Simulation summary

Calculations on Rb2Li2SiO4 in C2/m, monoclinic with DFT-PBEsol yield an electron effective mass m* of 0.37 m_e.

Calculations on ScBi2O4Br in P4/mmm, tetragonal with rMS-RPBEl yield an electron effective mass m* of 0.25 m_e.

With DFT-PBEsol, we obtain for AgCd2GaSe4 (silver cadmium gallium selenide) in I-42m, tetragonal an electron effective mass m* of 0.04 m_e.

With DFT (r2SCAN), we obtain for BaBiAsO6 in P312, trigonal an electron effective mass m* of 0.50 m_e.